Calculations on Sn4PbSeTe4 (space group I4mm, No. 107) (ε_biax = +3% in the (100) plane) with optB86b-vdW (remark: doubtful: the gap is so narrow that the bands may be crossed or inverted) yield a calculated E_g (direct) of 0.312 eV.
With PBEsol, we obtain for Ag4V3 (space group P6/mmm, No. 191) a DOS within ~0.2 eV of E_F of 0.687 states/eV per atom, an arithmetic mean of the Voigt and Reuss shear moduli of 48.07 GPa, a polycrystalline Young's modulus (Hill) of 130.1 GPa, a single-crystal elastic constant C11 of 233.6 GPa, a single-crystal elastic constant C12 of 130.7 GPa and a single-crystal elastic constant C13 of 88.09 GPa.